DFT results

According to DFT-r2SCAN, tetragonal MoTaC₂ [P4/mmm] has a density of states within about 0.2 eV of the Fermi energy of 0.450 states/eV per atom and an average Fermi velocity of 7.053 10⁵ m/s.
According to PBE+D3(BJ), tetragonal In₂CaSi₂ [P4mm] has a density of states within about 0.2 eV of the Fermi energy of 0.170 states/eV per atom, a C11 of 77.23 GPa, a C12 of 36.16 GPa, a C13 of 18.90 GPa, a C33 of 60.31 GPa and a C44 of -21.73 GPa.
At the DFT (LDA) level, trigonal Ta₂HfN₃ [P-3m1] shows a density of states within about 0.2 eV of the Fermi energy of 0.372 states/eV per atom.
At the DFT (LDA) level, tetragonal Mo₂SrBaO₆ [P4/mmm] (remark: doubtful) shows a density of states within about 0.2 eV of the Fermi energy of 0.353 states/eV per atom.
At the rSCAN level, a sheet of TiZrPTe2 (+2.4% uniaxial strain in its plane, at right angles to a shortest lattice vector) shows a density of states within about 0.2 eV of the Fermi energy of 0.390 states/eV per atom.
According to DFT-PBEsol, rhombohedral Sb [R-3m] (+1.5% strain along [0001], no Poisson relaxation) (remark: doubtful: the k-mesh, or the interpolation on it, may be too coarse) has a density of states within about 0.2 eV of the Fermi energy of 0.087 states/eV per atom.
At the DFT-PBE level, SrNi2Ag3 [P6/mmm] (+1% biaxial strain in the (0001) plane) (remark: doubtful) shows a density of states within about 0.2 eV of the Fermi energy of 0.560 states/eV per atom.
According to DFT-PBEsol, trigonal RuCr₃CN₃ [P3m1] has a density of states within about 0.2 eV of the Fermi energy of 0.690 states/eV per atom.